Computed values

Ta<sub>5</sub>Al in C2/m by GGA-PBEsol => volume per atom 17.4 Å³ per atom
NbWCN in P3m1, at 9 GPa by DFT-LDA => theoretical VBM–CBM gap 0.00 eV
Co3FePdNi3 in P4mm by HSE => theoretical VBM–CBM gap 0.00 eV
PbMn<sub>2</sub>F<sub>6</sub> in P-31m by PBEsol+U => magnetic moment per atom 1.11 μB per atom